Simulation summary

formula & space group & case & method & remark & M$_{tot}$(with vacancy) − M$_{tot}$(pristine) [μB] \\
\hline
rhombohedral bismuth iron oxide & R3c, rhombohedral & neutral $\mathrm{V_{Fe}}$ & r²SCANh & - & 2 \\
Bi$_4$GeSe$_7$ & P$\bar{3}$m1, trigonal & neutral $\mathrm{V_{Se}}$ & r²SCAN+rVV10 & - & 0.00 \\
dipotassium ditungstate & P2$_1$/c, monoclinic & neutral $\mathrm{V_{W}}$ & r²SCAN & - & 2 \\
MnMgO$_3$ & R$\bar{3}$, rhombohedral & neutral $\mathrm{V_{O}}$ & r²SCAN & - & 0.00 \\
1T-SnSe2 & P-3m1 & neutral Se vacancy & r²SCAN+rVV10 & - & 0.00 \\
CdTiB$_2$O$_6$ & R$\bar{3}$, rhombohedral & neutral $\mathrm{V_{O}}$ & HSE06 & - & 0.00 \\
brownmillerite GaMnSr$_2$O$_5$ & - & neutral $\mathrm{V_{O}}$ & r²SCAN & - & 0.00 \\
PrCd3P3 & P63/mmc & neutral Cd vacancy & r²SCAN & 4f moments left out & 0.00 \\
LaPdCuSi2 & I-4m2 & neutral Pd vacancy & r²SCAN & - & 0.00 \\
BaAg2MnV2O8 & P-3 & neutral O vacancy & r²SCAN+U & - & 0.00 \\
NaLa2RuO6 & P21/c & neutral O vacancy & r²SCAN & - & 1.99 \\
Ruddlesden-Popper Sr2TiO4 & I4/mmm & neutral O vacancy & r²SCAN & unsure & 0.00 \\